Ga2In3P3As2 (space group Imm2, orthorhombic), (001)-plane biaxial strain: -0.5% / DFT (PBEsol) / maximum first-shell bond length around indium: 2.599 Å / strain perpendicular to the (001) plane: 0.511 %
In6P5As (space group C222), +1% biaxial strain in the (001) plane / DFT (PBEsol) / maximum first-shell bond length around indium: 2.620 Å / strain perpendicular to the (001) plane: -1.101 %
InYSi2O7 (space group C2, monoclinic), -2% uniaxial deformation along [001] / DFT (PBE) / maximum first-shell bond length around indium: 2.217 Å / average transverse strain: 0.673 %
InNaI2O6 (space group Pc, monoclinic), (001)-plane biaxial strain: -1.5% / DFT (PBEsol) / maximum first-shell bond length around indium: 2.170 Å / strain perpendicular to the (001) plane: 1.111 %
monoclinic InSe, (001)-plane biaxial strain: +2.4% / PBE+D3(BJ) / maximum first-shell bond length around indium: 2.845 Å / strain perpendicular to the (001) plane: -4.738 %
AlGaInAs3 (space group Imm2, orthorhombic), (100)-plane biaxial strain: -1.5% / DFT (PBE) / maximum first-shell bond length around indium: 2.633 Å / strain perpendicular to the (100) plane: 0.922 %
AuAg9In2 (space group Cmmm), +0.8% uniaxial strain along [100] / r2SCAN meta-GGA / maximum first-shell bond length around indium: 3.002 Å / average transverse strain: -0.251 %
AlGaInN3 (space group Cmc21, orthorhombic), (010)-plane biaxial strain: +1.5% / DFT (PBEsol) / maximum first-shell bond length around indium: 2.174 Å / strain perpendicular to the (010) plane: -1.067 %